Calculated properties

TaVGe [I4/mmm, no. 139] by HSE12s => V/N 15.9 A^3/atom
NbB2 [R-3m] by PET-OMat-S (machine-learned potential) => enthalpy of formation -0.57 eV per atom; vs lab value: NbB2 (P6/mmm): formation enthalpy -251 kJ/mol, or -0.8671 eV/atom (298 K)